Task: estimate the MN15-L result for trigonal BaIrSiO6 (space group P312).
Answer: density of electronic states g(E) within roughly 0.2 eV on either side of the Fermi level 0.125 states/eV per atom, spin polarisation in the vicinity of the Fermi level 66.32 % and largest single-site spin moment (m_max) 1.713 μB

Task: estimate the PBEsol result for monoclinic HfNbMo2N4 (space group P2/m) (keeping the HfZrMo2N4 lattice).
Answer: density of electronic states g(E) within roughly 0.2 eV on either side of the Fermi level 0.430 states/eV per atom

Task: estimate the PBEsol result for MoSi2-type Au2Al (space group I4/mmm) ([110] axis strained uniaxially by -0.8%).
Answer: density of electronic states g(E) within roughly 0.2 eV on either side of the Fermi level 0.236 states/eV per atom, average Fermi velocity 11.55 10⁵ m/s, E(ε) − E(0) 0.381 meV per atom and uniaxial stress (+ tensile, − compressive) -0.938 GPa

Q: What does r²SCAN give for tetragonal Zr3In2Zn (space group P4/mmm)?
A: The density of electronic states g(E) within roughly 0.2 eV on either side of the Fermi level is 0.637 states/eV per atom, the Drude ħω_p (rms average over x, y and z) is 3.654 eV, the intraband plasma energy for polarisation parallel to the basal plane is 4.265 eV, the intraband plasma frequency ωp (E ∥ c) is 1.916 eV, the bulk resistivity × MFP, directional mean is 17.36 10⁻¹⁶ Ω m² and the in-plane ρλ product is 12.70 10⁻¹⁶ Ω m².

Task: estimate the r2SCAN+rVV10 result for Ti3Co2Ni3 (space group P-62m).
Answer: density of electronic states g(E) within roughly 0.2 eV on either side of the Fermi level 0.843 states/eV per atom

Q: What does HSE06 give for cubic V3Co (space group Pm-3n)?
A: The density of electronic states g(E) within roughly 0.2 eV on either side of the Fermi level is 0.341 states/eV per atom.

Task: estimate the BEEF-vdW result for tetragonal Hf4GaSi (space group I422).
Answer: density of electronic states g(E) within roughly 0.2 eV on either side of the Fermi level 0.669 states/eV per atom

Task: estimate the WC result for PtGaAgZn (space group P4mm).
Answer: density of electronic states g(E) within roughly 0.2 eV on either side of the Fermi level 0.337 states/eV per atom

Task: estimate the PBEsol result for Mg2CdN2 (space group I4/mmm) (on the lattice of Mg2ZnN2).
Answer: density of electronic states g(E) within roughly 0.2 eV on either side of the Fermi level 0.180 states/eV per atom

Task: estimate the TM result for cubic SrFeO3 ([001] axis strained uniaxially by +1.5%).
Answer: density of electronic states g(E) within roughly 0.2 eV on either side of the Fermi level 0.224 states/eV per atom, spin polarisation in the vicinity of the Fermi level -27.36 %, largest single-site spin moment (m_max) 2.896 μB, E(ε) − E(0) 1.785 meV per atom and uniaxial stress (+ tensile, − compressive) 3.511 GPa
In experiments on unstrained SrFeO3 (cubic perovskite, Pm-3m), the ordered moment is 2.7 μB (for Fe, 77 K, stoichiometric, helical order).

Task: estimate the LDA result for tetragonal VMnGa (space group I4mm) (ε = +1.5% along [001], all other strain components zero).
Answer: density of electronic states g(E) within roughly 0.2 eV on either side of the Fermi level 1.029 states/eV per atom, average Fermi velocity 2.119 10⁵ m/s, E(ε) − E(0) 2.140 meV per atom and uniaxial stress (+ tensile, − compressive) 4.321 GPa

Task: estimate the MS0 result for tetragonal MgCuZn2Se4 (space group I-42m) (keeping the MgAgZn2Se4 lattice).
Answer: density of electronic states g(E) within roughly 0.2 eV on either side of the Fermi level 0.663 states/eV per atom

Q: What does r²SCAN give for BaVN3 (space group Cmcm) (at 8 GPa)?
A: The density of electronic states g(E) within roughly 0.2 eV on either side of the Fermi level is 0.152 states/eV per atom.

Q: What does PBEsol give for rhombohedral Ir4Ni (space group R-3m) ((0001) in-plane biaxial strain of -3%)?
A: The density of electronic states g(E) within roughly 0.2 eV on either side of the Fermi level is 1.149 states/eV per atom, the E(ε) − E(0) is 66.07 meV per atom and the avg. in-plane stress (+ = tension) is -28.11 GPa.

Q: What does LAK give for cubic Sr3InO (space group Pm-3m) (keeping the Ba3InO lattice)?
A: The density of electronic states g(E) within roughly 0.2 eV on either side of the Fermi level is 0.714 states/eV per atom.

Task: estimate the PBEsol+D3 result for trigonal BaAu2AgZn2 (space group P-3m1).
Answer: density of electronic states g(E) within roughly 0.2 eV on either side of the Fermi level 0.295 states/eV per atom

Q: What does optB88-vdW give for monoclinic Sr4PtPd (space group C2/m)?
A: The density of electronic states g(E) within roughly 0.2 eV on either side of the Fermi level is 0.334 states/eV per atom.

Q: What does r2SCAN+rVV10+SOC give for hexagonal LaAuAl (space group P-62m) (keeping the LaNiAl lattice) (remark: doubtful)?
A: The density of electronic states g(E) within roughly 0.2 eV on either side of the Fermi level is 0.293 states/eV per atom.

Task: estimate the vdW-DF-cx result for WNbMo3 (space group R3m).
Answer: density of electronic states g(E) within roughly 0.2 eV on either side of the Fermi level 0.443 states/eV per atom

Task: estimate the HSE06 result for cubic MnRh2Ga (space group Fm-3m).
Answer: density of electronic states g(E) within roughly 0.2 eV on either side of the Fermi level 0.265 states/eV per atom, spin polarisation in the vicinity of the Fermi level 2.86 % and largest single-site spin moment (m_max) 4.220 μB

Q: What does r²SCAN give for tetragonal Ag3AuAl4 (space group P4/mmm)?
A: The density of electronic states g(E) within roughly 0.2 eV on either side of the Fermi level is 0.242 states/eV per atom.

Q: What does PBEsol give for orthorhombic TaMoGe2Si2 (space group Amm2)?
A: The density of electronic states g(E) within roughly 0.2 eV on either side of the Fermi level is 0.282 states/eV per atom, the modulus of rigidity (Hill average) is 151.0 GPa, the Young's modulus E in the Hill approximation is 356.9 GPa, the Drude ħω_p (rms average over x, y and z) is 4.112 eV, the bulk resistivity × MFP, directional mean is 17.15 10⁻¹⁶ Ω m² and the Voigt-Reuss-Hill Poisson ratio ν_VRH is 0.182.

Q: What does TASK give for Zn2SeTe (space group P4/mmm)?
A: The density of electronic states g(E) within roughly 0.2 eV on either side of the Fermi level is 0.243 states/eV per atom and the average Fermi velocity is 4.825 10⁵ m/s.

Task: estimate the PBEsol result for orthorhombic ordered WSi0.5Ge1.5 (space group Amm2).
Answer: density of electronic states g(E) within roughly 0.2 eV on either side of the Fermi level 0.224 states/eV per atom, modulus of rigidity (Hill average) 159.4 GPa, Young's modulus E in the Hill approximation 378.3 GPa, Drude ħω_p (rms average over x, y and z) 2.667 eV, bulk resistivity × MFP, directional mean 42.48 10⁻¹⁶ Ω m² and Voigt-Reuss-Hill Poisson ratio ν_VRH 0.187